DFT results

Within r2SCAN meta-GGA, Ti4InN [Cmcm] is found to have a magnetic polarization J of 0.036 T and a spin polarisation at the Fermi level of -1 %. Within r2SCAN meta-GGA, La2Na2O6Pt [C2] is found to have a ΔE_hull of 2 meV/atom, a cohesive energy of 5.38 eV per atom, a calculated density of 6.88 g/cm3 and a formation enthalpy with spin-orbit coupling of -2.408 eV per atom. Within r2SCAN meta-GGA, Sc6Mn2Sb [Immm] is found to have a magnetization M of 0.0 μB/atom. Within r2SCAN meta-GGA, NaCuIn2S4 [I-4] is found to have a ΔE_hull of 52 meV/atom, a cohesive energy of 3.52 eV per atom and a calculated density of 3.89 g/cm3. Within r2SCAN meta-GGA, CGaMo2 [P-6m2] is found to have a stiffness matrix element C11 of 338 GPa, a stiffness matrix element C12 of 187 GPa, a stiffness matrix element C13 of 137 GPa, a stiffness matrix element C33 of 425 GPa and a stiffness matrix element C44 of 174 GPa. AtGdO [P4/nmm] was studied in r2SCAN+rVV10, where its CBM effective mass equals 8.50 m₀. Within r2SCAN meta-GGA, Ni2Pt5Y2Zn [P4/mbm] is found to have a modulus of the Ni atomic spin moment with SO coupling of 0.29 Bohr magnetons and a spin contribution to the total magnetic moment with SOC of 0.72 μB per formula unit. Ba2BiCu2S5 [C2/m] was studied in r2SCAN meta-GGA, where its imaginary dielectric function ε_2 (interband only) at 0.5 eV equals 5.4, its imaginary dielectric function ε_2 (interband only) at 0.75 eV equals 2.8, its imaginary dielectric function ε_2 (interband only) at 1 eV equals 1.9, its imaginary dielectric function ε_2 (interband only) at 1.25 eV equals 3.8, its imaginary dielectric function ε_2 (interband only) at 1.5 eV equals 5.3 and its imaginary dielectric function ε_2 (interband only) at 2 eV equals 0.56. MoRh6V [P-6m2] was studied in r2SCAN meta-GGA, where its electron occupation of the 3d subshell per vanadium atom equals 3.7, its V 3d-band center vs. E_F (occupied states) equals -2.29 eV, its electron occupation of the 4d subshell per molybdenum atom equals 5.1, its Mo 4d-band center vs. E_F (occupied states) equals -3.35 eV, its electron occupation of the 4d subshell per rhodium atom equals 8.2 and its Rh 4d-band center vs. E_F (occupied states) equals -3.33 eV. BaGeB2Se6 [P1] was studied in r2SCAN+SOC, where its band gap E_g including spin-orbit coupling (r2SCAN) equals 2.06 eV. Within r2SCAN+U, KCdCrF6 [P-31c] is found to have a volume of 16 Å^3/atom. Sr2CaTe3 [P-3m1] was studied in r2SCAN+rVV10, where its shear modulus μ equals 24.4 GPa, its Young's modulus equals 60.3 GPa, its Poisson's ratio ν equals 0.24, its calculated density equals 4.69 g/cm3, its modulus of hydrostatic compression equals 38.2 GPa and its universal anisotropy index A^U equals 0.84.